Crystal; Space group; System; Method; Result; experiment
NFO (NiFe2O4); Ima2, No. 46; -; r2SCAN+U; "density 5.16 g/cc; energy relative to the most stable decomposition products 121 meV/atom"; NiFe2O4 (spinel, Fd-3m): density 5.38 g/cm³ (298 K)
NpOs2Si2; I4/mmm; -; DFT (PBE); net spin moment 0.68 Bohr magnetons per atom; -
Ra2BaWO6; R-3, No. 148; -; r2SCAN meta-GGA; net spin moment 0.00 Bohr magnetons per atom; -
Ni2PtO4; Cmmm, No. 65; element: Ni; PBEsol+U+V (U and V by linear response); maximum atomic moment m_max within PBEsol+U+V 1.70 μB; -
Pb2BeF6; C2, No. 5; -; DFT (PBE); volume 15.8 Å³ per atom; -
EuCoO3; Pm-3m, No. 221; -; DFT (PBE); theoretical band gap 0.00 eV; -
La2MgNiO6; R-3, No. 148; -; DFT (PBE); theoretical minimum direct band gap 1.24 eV; -
YFe4Si2; Pnnm; -; r2SCAN meta-GGA; "G-modulus 76.6 GPa; Young's modulus 194 GPa"; -